rev-vdW-DF2 gives ordered InSe$_{0.5}$S$_{0.5}$ (R3m) an effective mass of electrons of 0.08 m_0.
GGA-PBEsol predicts that ordered SrSe$_{0.25}$Te$_{0.75}$ (Cmmm) (+2.4% uniaxial strain along [100], other dimensions held) (remark: doubtful) has an effective mass of electrons of 0.35 m_0.
r²SCAN gives Sr2Zr3O8 (C2/m) (at 8 GPa) an effective mass of electrons of 1.22 m_0.
GGA-PBEsol predicts that CuV$_2$O$_6$ (copper metavanadate) (P$\bar{1}$) (remark: doubtful) has an effective mass of electrons of 3.07 m_0.
HSE predicts that copper manganese zirconium sulfide (Cu$_2$MnZrS$_4$) (Fmm2) has an effective mass of electrons of 0.65 m_0.
mBEEF gives MgSbTe$_2$Cl (C2/m) (remark: doubtful) an effective mass of electrons of 0.29 m_0.
r²SCAN gives In3AlGaP2As3 (Pm) (-0.8% uniaxial strain along [001]) an effective mass of electrons of 0.08 m_0.
r2SCAN+D3(BJ) predicts that Ag$_2$Zn$_2$AlGaSe$_6$ (P1) (-4.5% uniaxial strain along [010], other dimensions held) has an effective mass of electrons of 0.14 m_0.
r²SCAN gives SiSn (I-4) (+0.8% biaxial strain in the (001) plane) (remark: doubtful) an effective mass of electrons of 0.14 m_0.
r2SCAN+D4+SOC gives C$_2$H$_{12}$B$_2$N$_2$ (P2$_1$/c) (remark: doubtful) an effective mass of electrons of 1.26 m_0.
optB88-vdW gives Li$_4$NI (P4/nmm) an effective mass of electrons of 0.28 m_0.
r²SCAN predicts that BaScCuSe3 (Cmcm) (-1.5% uniaxial strain along [100]) has an effective mass of electrons of 0.66 m_0.
mTASK gives Rb$_2$Sb$_2$SSe$_3$ (P1) an effective mass of electrons of 0.72 m_0.
GGA-PBEsol predicts that scheelite-type yttrium orthovanadate (+2.4% biaxial strain in the (100) plane, other dimensions held) (remark: doubtful) has an effective mass of electrons of 2.80 m_0.
SCAN gives Ga2Te5 (I4/m) (+1.12% shear strain between [001] and [100]) (remark: doubtful) an effective mass of electrons of 0.20 m_0.
WC gives Hg$_2$Zn$_6$S$_7$Se (P3m1) an effective mass of electrons of 0.12 m_0.
GGA-PBEsol gives cubic cesium lead bromide an effective mass of electrons of 0.19 m_0.
r2SCAN+D3(BJ) gives SiI$_3$F (Pnma) (at 4.5 GPa) (remark: doubtful) an effective mass of electrons of 0.73 m_0.
HSE06+D3(BJ) gives C$_{50}$H$_{48}$N$_6$Se$_2$ (P$\bar{1}$) (remark: doubtful) an effective mass of electrons of 2.25 m_0.
BLYP predicts that KCN (R3m) (at 20 GPa) has an effective mass of electrons of 0.68 m_0.
HSE06+D3(BJ) predicts that CF$_2$OS (P2$_1$/c) has an effective mass of electrons of 3.00 m_0.
r2SCAN-L gives CSe$_2$ (carbon diselenide) (P4$_2$/mnm) an effective mass of electrons of 1.40 m_0.
Experimentally, unstrained ZnTe (cubic (Td), F-43m) has an electron mass of 0.12 m_e (single crystal). TASK predicts that wurtzite ZnTe (P63mc) (+3% biaxial strain in the (11-20) plane) has an effective mass of electrons of 0.14 m_0.
LDA predicts that barium zinc mercury oxide (Ba$_2$ZnHgO$_4$) (P2/m) has an effective mass of electrons of 0.61 m_0.
GGA-PBEsol gives Cs2La2TeSe3 (P3m1) (+3% biaxial strain in the (11-20) plane) (remark: doubtful) an effective mass of electrons of 0.58 m_0.
r²SCAN predicts that Pb$_5$HgSe$_3$Te$_3$ (P3m1) has an effective mass of electrons of 0.29 m_0.
r²SCAN predicts that MgZnGa$_2$Al$_2$O$_8$ (Imm2) (-0.5% biaxial strain in the (001) plane) has an effective mass of electrons of 0.33 m_0.
r2SCAN+D3(BJ)+SOC predicts that Li$_2$LaSbTe$_3$S (Pm) (remark: doubtful) has an effective mass of electrons of 0.44 m_0.
LDA predicts that chrysene (C$_{18}$H$_{12}$) (at 0.5 GPa) has an effective mass of electrons of 1.24 m_0.
GGA-PBEsol gives LaYbSe$_2$S (Cmc2$_1$) an effective mass of electrons of 0.54 m_0.
LDA gives ZrMo$_2$O$_8$ (zirconium molybdate) (C2/m) (+1.6% uniaxial strain along [001]) an effective mass of electrons of 0.97 m_0.
r2SCAN+D3(BJ) predicts that C6H16Ga2Cl4N2 (P-1) has an effective mass of electrons of 1.63 m_0.